Simulation summary

We ran PBEsol on an aluminum-on-lead substitution (AlPb) (site 1 of 2) in Cd1 Pb4 Se5 in I4/mmm (doped with 25% aluminum) and found that its lattice constant a is 4.201 Å, its lattice constant c is 29.05 Å, its mean distance from the doped site to its 6 nearest neighbours is 2.837 Å and its change in volume per atom is -6.278 %. We ran PBEsol on Al1 Cu1 Ni1 in I4mm and found that its density of states within about 0.2 eV of the Fermi level is 0.447 states/eV per atom, its elastic constant C11 is 179.6 GPa, its elastic constant C12 is 180.6 GPa, its elastic constant C13 is 153.9 GPa, its elastic constant C33 is 215.2 GPa and its elastic constant C44 is 121.0 GPa. We ran PBEsol on the (010) surface of NiAl3 in Pnma (11.0 Å film) and found that its theoretical band gap is 0.0 eV. In experiments on bulk NiAl3 (Pnma), the band gap is 0 eV (metallic, no gap). When tungsten mononitride (10-10) in P6_3mc (d_slab = 5.0 Å) is calculated with PBEsol (remark: doubtful), the density of states within about 0.4 eV of the Fermi level is 0.799 states/eV per atom.